Computed values

r²SCAN+D3(BJ) predicts that HfZrS₃Te [Cm] (+0.75% biaxial strain in the (100) plane) (remark: without LO-TO splitting) has an ω_max(Γ) of 310 cm^-1. MEAM (force field) gives L10 iron platinum [P4/mmm] (+1% uniaxial strain along [100]) (remark: without LO-TO splitting) an ω_max(Γ) of 224 cm^-1. r2SCAN meta-GGA gives Nb₃W₄Mo [P4/mmm] an a of 3.208 Å, a cell parameter along the c axis of 12.86 Å, a volumetric mass density of 13.93 g/cm³ and a ⟨d_NN⟩ of 2.770 Å. GAM gives Cu₂HgSiSe₃S [Cm] a cell volume per atom of 23.8 Å³/atom.